Calculated properties

KBaP (F$\bar{4}$3m, No. 216), temperature: 300, doping: 20
functional: scattering in proportion to the density of states in r2SCAN with spin-orbit coupling
n-type Seebeck coefficient S (n = 10²⁰ cm⁻³, T = 300 K, scattering rate ∝ DOS): -52 μV/K
S (p = 10²⁰ cm⁻³, T = 300 K, τ⁻¹ ∝ DOS): 284 μV/K

KLiHg$_2$As$_2$ (P$\bar{3}$m1, No. 164), temperature: 300, doping: 20
functional: scattering in proportion to the density of states in r2SCAN with spin-orbit coupling
n-type Seebeck coefficient S (n = 10²⁰ cm⁻³, T = 300 K, scattering rate ∝ DOS): -82 μV/K
S (p = 10²⁰ cm⁻³, T = 300 K, τ⁻¹ ∝ DOS): -16 μV/K